Calculated properties

[HSE06+D3] TaSbO4 [Pnna]: heat of formation = -2.27 eV per atom
[r²SCANh] kuksite (O14P2Pb3TeZn3): heat of formation = -1.85 eV per atom
[r²SCANh] wollastonite (CaSiO3) [P-1]: heat of formation = -3.30 eV per atom [observed: formation enthalpy -1630 kJ/mol (wollastonite, 298 K, derived from reaction equilibria, phase equilibrium experiments)]
[DFT (r2SCAN)] tetragonal Al4NiZn [P4/mmm, no. 123]: heat of formation = -0.27 eV per atom